First-principles data

Zr$_{2}$Cr$_{3}$Si (P6$_{3}$/mmc), titanium replacing chromium, 1 out of 18 by DFT-LDA -> N(E) within ~0.4 eV of E$_{F}$ 0.990 states/eV per atom